First-principles data

At the DFT-LDA level, Mg3Zn3SSe5 (Cm) (+1.5% biaxial strain in the (001) plane) shows an electron effective mass m* of 0.13 m_e.
According to DFT (r2SCAN), monoclinic Se2SiO6 (P21/c, no. 14) (remark: doubtful) has an electron effective mass m* of 1.15 m_e.
According to r2SCAN+rVV10, MgPbO3 (R3c) has an electron effective mass m* of 0.29 m_e.
At the DFT (PBE) level, KLiO (I4/mmm) shows an electron effective mass m* of 0.50 m_e.
At the DFT (PBEsol) level, Cs2Pb2Br3I3 (Cmmm) (+0.75% biaxial strain in the (010) plane) shows an electron effective mass m* of 0.16 m_e.
At the DFT (PBE) level, PbFe2ZrO6 (R3) (remark: doubtful: the k-points may have missed a band edge, or a crossing of bands) shows an electron effective mass m* of 7.62 m_e.
At the RPBE level, monoclinic YIn2Al2N5 (Cm, no. 8) (ε_[010] = -2%, uniaxial) shows an electron effective mass m* of 0.23 m_e.
At the DFT (PBE) level, BiSbSe3 (Cc) (+2% biaxial strain in the (100) plane) shows an electron effective mass m* of 0.25 m_e.
At the DFT-LDA level, hexagonal ordered Ti0.5Hf0.5C (P63mc, no. 186) shows an electron effective mass m* of 0.37 m_e.
According to DFT-LDA, a sheet of Ge4SSeTe2 (+2% biaxial strain in its plane) has an electron effective mass m* of 0.19 m_e.
At the r2SCAN+rVV10 level, monoclinic Na2CoSnO4 (C2/m, no. 12) shows an electron effective mass m* of 0.52 m_e.
According to DFT (r2SCAN), CaC2-type barium dioxide has an electron effective mass m* of 0.55 m_e.
At the DFT (PBE) level, high quartz (silicon(IV) oxide) (ε_[1-100] = +1.5%, uniaxial) shows an electron effective mass m* of 0.52 m_e. When SiO2 (amorphous) is measured, the electron mass is 0.5 m_e (film, tunnelling effective mass, thermally grown thin oxide, Fowler-Nordheim tunnelling).
According to DFT (PBE), orthorhombic WO3 (tungstia) (Cmcm, no. 63) ([001], [100] shear strain component = +1.5%) has an electron effective mass m* of 0.37 m_e. Measurements on unstrained WO3 (P21/c) find an electron mass of 0.9 m_e (298 K, approximate value).
According to DFT (PBEsol), rhombohedral ScGaO3 (R3c, no. 161) (lattice parameters set to ScAlO3 values) (remark: doubtful) has an electron effective mass m* of 0.61 m_e.
At the LAK level, SnGeSiS6 (Cc) (-3% biaxial strain in the (001) plane, other dimensions held) shows an electron effective mass m* of 0.63 m_e.
According to GLLB-SC, trigonal Sr3GeTe (P3m1, no. 156) has an electron effective mass m* of 0.35 m_e.
According to DFT (PBEsol), monoclinic GeSi2O6 (C2, no. 5) ((001) in-plane biaxial strain of +0.8%) has an electron effective mass m* of 0.54 m_e.
According to DFT-LDA, monoclinic ordered ScTa0.5Nb0.5O4 (P2, no. 3) (ε_[100] = +2.4%, uniaxial) (remark: doubtful) has an electron effective mass m* of 2.29 m_e.
At the DFT (r2SCAN) level, trigonal ZrSn2S6 (P-3m1, no. 164) shows an electron effective mass m* of 0.63 m_e.
According to DFT-LDA, tetragonal ordered In0.25Sc0.5Al0.25N (P-4m2, no. 115) (+1.5% biaxial strain parallel to (001), zero out-of-plane strain) has an electron effective mass m* of 0.33 m_e.
According to DFT-LDA, rhombohedral Bi2InSbSe6 (R3m, no. 160) (remark: doubtful) has an electron effective mass m* of 0.22 m_e.
According to BLYP, tetragonal Al5GaN6 (P4/mmm, no. 123) (lattice parameters set to Al5InN6 values) has an electron effective mass m* of 0.50 m_e.
At the DFT (PBE) level, orthorhombic Ge3Hf3N8 (Imm2, no. 44) shows an electron effective mass m* of 0.21 m_e.